DFT results

beta-gallium sesquioxide (space group No. 12), complex formed by a Fe-on-Ga substitution and a Mg-on-Ga substitution, in its lowest form at each charge
functional: DD-r²SCAN
remark: not checked against measurements
relaxation volume (charge +1, Fermi level at the valence band top): -0.6 Å³
relaxation volume (charge +1, Fermi level at the conduction band bottom): 6.6 Å³

α-quartz silicon(IV) oxide (space group No. 154), complex formed by a S-on-O substitution and the Cu interstitial, in its lowest form at each charge
functional: DFT (r2SCAN)
remark: not checked against measurements
relaxation volume (charge +1, Fermi level at the valence band top): 29.8 Å³
relaxation volume (charge +1, Fermi level at the conduction band bottom): 44.7 Å³
slope of the formation energy with tensile biaxial strain in the (001) plane (charge +1, Fermi level at the valence band top): -126 meV/%
slope of the formation energy with tensile strain under uniaxial stress along [100] (charge +1, Fermi level at the valence band top, minimum over orientations): -59 meV/%
slope of the formation energy with tensile strain under uniaxial stress along [100] (charge +1, Fermi level at the valence band top, maximum over orientations): -41 meV/%

zinc-blende InP (space group F-43m), Ir on In's site, in its lowest form at each charge
functional: hybrid DFT (HSE06)
remark: the spin is unsure
relaxation volume (charge 0): -16.4 Å³
slope of the formation energy with tensile biaxial strain in the (001) plane (charge 0, minimum over orientations): -3 meV/%
slope of the formation energy with tensile biaxial strain in the (001) plane (charge 0, maximum over orientations): 100 meV/%
slope of the formation energy with tensile strain under uniaxial stress along [110] (charge 0, minimum over orientations): -1 meV/%
slope of the formation energy with tensile strain under uniaxial stress along [110] (charge 0, maximum over orientations): 50 meV/%

sapphire (aluminum(III) oxide), complex formed by a C-on-O substitution and a N-on-O substitution, in its lowest form at each charge
functional: DFT (r2SCAN)
remark: not checked against measurements
relaxation volume (charge -1, Fermi level at the valence band top): 7.6 Å³
relaxation volume (charge -1, Fermi level at the conduction band bottom): -0.3 Å³
slope of the formation energy with tensile biaxial strain in the (001) plane (charge -1, Fermi level at the valence band top): -351 meV/%
slope of the formation energy with tensile strain under uniaxial stress along [100] (charge -1, Fermi level at the valence band top, minimum over orientations): -159 meV/%
slope of the formation energy with tensile strain under uniaxial stress along [100] (charge -1, Fermi level at the valence band top, maximum over orientations): -79 meV/%

2H-aluminium nitride, complex formed by an O-on-N substitution and a Ti-on-Al substitution, in its lowest form at each charge
functional: hybrid DFT (HSE06)
remark: not checked against measurements
relaxation volume (charge +1, Fermi level at the valence band top): 3.5 Å³
relaxation volume (charge +1, Fermi level at the conduction band bottom): 10.5 Å³
slope of the formation energy with tensile biaxial strain in the (001) plane (charge +1, Fermi level at the valence band top): -39 meV/%
slope of the formation energy with tensile strain under uniaxial stress along [100] (charge +1, Fermi level at the valence band top, minimum over orientations): -18 meV/%
slope of the formation energy with tensile strain under uniaxial stress along [100] (charge +1, Fermi level at the valence band top, maximum over orientations): -6 meV/%

ordered Hf0.5Zr0.5O2 (space group No. 7), complex formed by a La-on-Hf substitution and a Ta-on-Hf substitution, an ordered alloy, in its lowest form at each charge
functional: DFT (r2SCAN)
remark: not checked against measurements
relaxation volume (charge -1, Fermi level at the valence band top): 13.5 Å³
relaxation volume (charge -1, Fermi level at the conduction band bottom): 11.5 Å³

c-boron nitride, complex formed by a Mg-on-B substitution and the N vacancy, in its lowest form at each charge
functional: DD-r²SCAN
remark: not checked against measurements
relaxation volume (charge 0): 5.8 Å³
slope of the formation energy with tensile biaxial strain in the (001) plane (charge 0): -232 meV/%
slope of the formation energy with tensile strain under uniaxial stress along [110] (charge 0, minimum over orientations): -130 meV/%
slope of the formation energy with tensile strain under uniaxial stress along [110] (charge 0, maximum over orientations): -104 meV/%

wurtzite beryllium monoxide, N interstitial, in the lowest form on its migration path
functional: DFT-PBEsol
remark: not checked against measurements
relaxation volume (charge -1, Fermi level at the valence band top): 14.5 Å³
relaxation volume (charge -1, Fermi level at the conduction band bottom): 6.8 Å³

wurtzite gallium mononitride, complex formed by a Be-on-Ga substitution and a Fe-on-Ga substitution, in its lowest form at each charge
functional: hybrid DFT (HSE06)
remark: not checked against measurements
relaxation volume (charge -1, Fermi level at the valence band top): -6.1 Å³
relaxation volume (charge -1, Fermi level at the conduction band bottom): -12.2 Å³
slope of the formation energy with tensile biaxial strain in the (001) plane (charge -1, Fermi level at the valence band top): 135 meV/%
slope of the formation energy with tensile strain under uniaxial stress along [100] (charge -1, Fermi level at the valence band top, minimum over orientations): 45 meV/%
slope of the formation energy with tensile strain under uniaxial stress along [100] (charge -1, Fermi level at the valence band top, maximum over orientations): 48 meV/%

rhombohedral perovskite lanthanum aluminium oxide, Pd interstitial, in the lowest form on its migration path
functional: DFT (r2SCAN)
remark: rough, as the host's stress is far from linear; depends on the cell's size; not checked against measurements
relaxation volume (charge +2, Fermi level at the valence band top): 21.4 Å³
relaxation volume (charge +2, Fermi level at the conduction band bottom): 19.5 Å³

cassiterite (tin(IV) oxide), Ir-on-Sn substitution, in its lowest form at each charge
functional: hybrid DFT (HSE06)
remark: not checked against measurements
relaxation volume (charge +1, Fermi level at the valence band top): -5.3 Å³
relaxation volume (charge +1, Fermi level at the conduction band bottom): 3.5 Å³

zirconium(IV) silicate (space group No. 141), B interstitial, in the lowest form on its migration path
functional: DD-r²SCAN
remark: a rival form or path lies close; not checked against measurements
relaxation volume (charge -1, Fermi level at the valence band top): 13.8 Å³
relaxation volume (charge -1, Fermi level at the conduction band bottom): 9.5 Å³